Simulation summary

compound, symmetry, theory, remark, highest zone-center phonon frequency [cm-1]
Sr2MoO5, P1, r2SCAN, without LO-TO splitting, 883
CsCu3Dy2S5, No. 63, r2SCAN, has imaginary modes; without LO-TO splitting, 349